DFT results

## GaMe3 adsorbed on bare monoclinic ZrO2(001), intact molecule, surface coverage 0.93 nm^-2
RPBE-D3//r²SCAN+rVV10 results
remark: not checked against measurements; the surface is metastable, as it has a lower form
adsorption energy (negative if bound): -1.08 eV

## Si$_2$H$_6$ on I-precovered Mo(321) (5.4 I/nm²), 1.11 nm² surface supercell
r²SCAN+rVV10//rev-vdW-DF2 results
remark: the same calculation in rev-vdW-DF2 missed its lab check on clean surfaces; the layer rearranges into a higher form than its reference, and a lower one may exist; an adsorbed state may be short-lived; it may split as it lands
adsorption energy (negative if bound): -1.34 eV
change in adsorption energy from the clean surface (positive if weaker): 1.83 eV

## SiH$_3$CH$_3$ on Mo$_3$Si(110) with Si termination and an I precoverage of 5.9 per nm², 1.35 nm² surface supercell
RPBE//rev-vdW-DF2 results
remark: the same calculation in rev-vdW-DF2 missed its lab check on clean surfaces
adsorption energy (negative if bound): 0.11 eV

## Ta(NMe2)5 adsorbed on bare β-Si3N4(0001), intact molecule, surface coverage 0.67 nm^-2
ωB97M-V//r²SCAN+rVV10 results
remark: not checked against measurements; the surface is metastable, as it has a lower form; at best metastable, as a reacted form is lower in r2SCAN+rVV10
adsorption energy (negative if bound): -4.33 eV

## CF$_2$/4H-SiC(11$\bar{2}$0) (bare), intact molecule, surface coverage 0.93 nm^-2
rev-vdW-DF2//r²SCAN+rVV10 results
remark: the same calculation in r2SCAN+rVV10 missed its lab check; at best metastable, as a reacted form is lower in r2SCAN+rVV10
adsorption energy (negative if bound): -3.06 eV

## Ru(hfac)2(CO)2 adsorbed on Ru(0001) precovered with 3.8 CO per nm², 1.59 nm² cell, hfac: hexafluoroacetylacetonate
r²SCAN+rVV10//rev-vdW-DF2 results
remark: the same calculation in rev-vdW-DF2 missed its lab check on clean surfaces
adsorption energy (negative if bound): -3.86 eV
change in adsorption energy from the clean surface (positive if weaker): 0.60 eV

## AlH2Cl adsorbed on Al/Cu-terminated θ-CuAl2(101)
r²SCAN+rVV10//rev-vdW-DF2 results
remark: the same calculation in rev-vdW-DF2 missed its lab check
adsorption energy (negative if bound): -1.73 eV
formation energy (against Al(s), HCl(g) and H2(g)): -1.83 eV

## W(CO)$_6$ on unpassivated In$_{0.5}$Ga$_{0.5}$As(110), intact molecule, surface coverage 0.69 nm^-2
rev-vdW-DF2//r²SCAN+rVV10 results
remark: the same calculation in r2SCAN+rVV10 missed its lab check; the alloy is an ordered stand-in
adsorption energy (negative if bound): -0.42 eV

## CoCp(CO)2 adsorbed on Co/Si-terminated CoSi(100) precovered with 6.4 Cl per nm², 1.56 nm² surface supercell
rev-vdW-DF2 results
remark: this method missed its lab check on clean surfaces; the surface itself rearranges; the layer rearranges into a higher form than its reference, and a lower one may exist
adsorption energy (negative if bound): -1.34 eV
change in adsorption energy from the clean surface (positive if weaker): 0.88 eV

## adsorbed CH$_3$CN on the Si-terminated (111) surface of CoSi$_2$ at a preadsorbed Si coverage of 16.1 atoms nm⁻², 1.12 nm² surface supercell
optB88-vdW//rev-vdW-DF2 results
remark: the same calculation in rev-vdW-DF2 missed its lab check on clean surfaces
adsorption energy (negative if bound): -0.92 eV
change in adsorption energy from the clean surface (positive if weaker): 0.26 eV

## atomic Cl adsorbed on Ru/Si-terminated CsCl-type RuSi(110) precovered with 3.1 Cl per nm², 0.97 nm² surface supercell
r²SCAN+rVV10//rev-vdW-DF2 results
remark: the same calculation in rev-vdW-DF2 missed its lab check on clean surfaces
adsorption energy (negative if bound): -3.31 eV
change in adsorption energy from the clean surface (positive if weaker): -0.24 eV

## AlH(N(CH$_3$)$_2$)2 adsorbed on the mixed Al/Ru termination of RuAl(110)
optB88-vdW//rev-vdW-DF2 results
remark: the same calculation in rev-vdW-DF2 missed its lab check
adsorption energy (negative if bound): -3.40 eV
formation energy (against Al(s), CH4(g), NH3(g) and H2(g)): -0.02 eV

## SiH(NMe2)3 adsorbed on Si0.5Ge0.5(100), with OH on each dimer's Si and H on its Ge, on alternate sides of the row, intact molecule, surface coverage 0.82 nm^-2
rev-vdW-DF2//r²SCAN+rVV10 results
remark: not checked against measurements; one random arrangement of the alloy
adsorption energy (negative if bound): -0.79 eV

## NH3 adsorbed on Si-terminated NbSi2(10-12) precovered with 5.9 N per nm², 1.53 nm² cell
RPBE//rev-vdW-DF2 results
remark: the same calculation in rev-vdW-DF2 missed its lab check on clean surfaces; the surface itself rearranges; the layer rearranges into a lower form than its reference; an adsorbed state may be short-lived
adsorption energy (negative if bound): -0.74 eV
change in adsorption energy from the clean surface (positive if weaker): -0.28 eV

## MoF6 adsorbed on GaN(0001), with NH2 on three in four of the top Ga atoms and NH3 on the rest, coverage 0.95 per nm², intact
rev-vdW-DF2//r²SCAN+rVV10 results
remark: not checked against measurements; the gap nearly closes, so it's sensitive to the cell and method; the slab has an unscreened polarization field
adsorption energy (negative if bound): -0.42 eV

## MoH2Cp2 adsorbed on Si-terminated tetragonal MoSi2(112) precovered with 7.3 H per nm², 1.65 nm² cell
rev-vdW-DF2 results
remark: this method missed its lab check on clean surfaces; the surface itself rearranges
adsorption energy (negative if bound): -1.40 eV